First-principles data

[r2SCAN+U] Na5CoO4 in Pbca: mh* along a = 3.8 m_0, hole mass along the b-axis = 30 m_0
[r2SCAN+rVV10] rubidium magnesium cadmium arsenide (Rb₂MgCdAs₂) in P4̄m2: hole effective mass in the ab plane = 0.41 m_0, hole effective mass along the c axis = 5.4 m_0
[r2SCAN+U] Li7Mn5O12 in P-1: hole effective mass at 4° from the b axis = 2.1 m_0, mh* (13° from a*) = 9.6 m_0
[r2SCAN+rVV10] rubidium lithium beryllium telluride (RbLiBeTe₂) in I4̄m2: hole effective mass in the ab plane = 0.52 m_0, hole effective mass along the c axis = 27 m_0
[r2SCAN+rVV10] scheelite-type NH₄ReO₄: hole effective mass in the ab plane = 9.8 m_0, hole effective mass along the c axis = 13 m_0
[r2SCAN+U] strontium manganese hafnium oxide (Sr₂MnHfO₆) in C2/m: hole mass along the b-axis = 1.7 m_0, hole effective mass along the c axis = 1.8 m_0, hole effective mass perpendicular to the bc plane = 4.2 m_0
[r²SCAN] BaSr₂TeO₆ in R3̄: hole effective mass in the ab plane = 2.5 m_0, hole effective mass along the c axis = 3.6 m_0
[r2SCAN+rVV10] C₂H₁₁N₂O₄P in P2₁/c: effective hole mass 2° away from the [101̄] direction = 40 m_0
[r²SCAN] Zr-Ru-Bi compound Zr₂Ru₃Bi₂ in R3m: hole effective mass in the ab plane = 0.48 m_0, hole effective mass along the c axis = 0.24 m_0
[r2SCAN+rVV10] sodium manganese tin selenide (Na₂MnSnSe₄) in I4̄: hole effective mass in the ab plane = 5.8 m_0, hole effective mass along the c axis = 3.2 m_0
[r²SCAN] Cd₂P₃I in C2/c: effective hole mass along a direction tilted 7° from the normal to the a–b plane = 0.44 m_0, hole eff. mass (7° from a) = 0.82 m_0, hole mass along the b-axis = 1.2 m_0
[r2SCAN+rVV10] hydrogen chloride phase III: mh* along a = 0.86 m_0, hole mass along the b-axis = 4.2 m_0, hole effective mass along the c axis = 5.3 m_0
[r2SCAN+rVV10] KLuPo₂ in R3̄m: hole effective mass in the ab plane = 0.30 m_0, hole effective mass along the c axis = 2.0 m_0
[r2SCAN+rVV10] C7H4Ag2O6S in P-1: effective hole mass 16° away from the [111̄] direction = 2.6 m_0, effective hole mass 10° away from the [101] direction = 5.4 m_0, effective hole mass 16° away from the [11̄0] direction = 13 m_0
[r²SCAN] magnesium niobium oxide (Mg₃Nb₂O₈) in Cmce: hole mass along the b-axis = 3.0 m_0, mh* along a = 7.1 m_0, hole effective mass along the c axis = 9.9 m_0
[r²SCAN] NdTaO4 in P21/c: hole mass along the b-axis = 2.9 m_0, effective hole mass 2° away from the [101] direction = 3.4 m_0, mh* along [101̄] = 5.7 m_0